{"compound": "AgZn₅", "space_group": "P6̄2m, no. 189", "method": "r²SCAN", "closest Zn–Zn contact distance [Å]": 2.68, "minimum silver–zinc bond distance d_min [Å]": 2.73}
{"compound": "La₂Cu₇In₃", "space_group": "P2/m, no. 10", "method": "r²SCAN", "intensity reflection coefficient at 450 nm [%]": 51, "intensity reflection coefficient at 550 nm [%]": 55, "intensity reflection coefficient at 633 nm [%]": 57, "intensity reflection coefficient at 650 nm [%]": 58}
{"compound": "Sr2IrPd3Sb4", "space_group": "P-4m2", "method": "r²SCAN", "interband ε_2 at 3 eV": 6.8, "interband ε_2 at 5 eV": 7.7}
{"compound": "FeSn₂F₆", "space_group": "P1̄, no. 2", "method": "r2SCAN+U+rVV10", "modulus of rigidity [GPa]": 17.0, "Young modulus [GPa]": 43.0, "Poisson coefficient": 0.27, "mass density [g cm⁻³]": 5.16, "inverse volume compressibility [GPa]": 25.8, "A^U": 1.4}
{"compound": "CoNi₁₄Pd", "space_group": "Amm2, no. 38", "method": "r²SCAN", "DOS at the Fermi level [per eV per atom]": 1.16}
{"compound": "Tl₂SrV₂O₇", "space_group": "R32, no. 155", "method": "HSE", "calculated bandgap energy [eV]": 3.43}
{"compound": "C₅H₇Cl₂N₅", "space_group": "Pnma, no. 62", "method": "r2SCAN+SOC", "r²SCAN energy gap with spin-orbit interaction [eV]": 3.00}
{"compound": "Ca₂Pd₃Au₃", "space_group": "Pmmm, no. 47", "method": "r²SCAN", "real part of the dielectric function at 633 nm": -5.1, "imaginary dielectric function ε_2(633 nm)": 15}